KYbP2O7·2H2O [P21/c]; r2SCAN meta-GGA; NV (300 K): 9.1e+20 cm^-3; VB1–VB2 splitting in the spin channel of the VBM: 0.00 eV; absolute energy difference between the majority- and minority-spin VBMs: 0.14 eV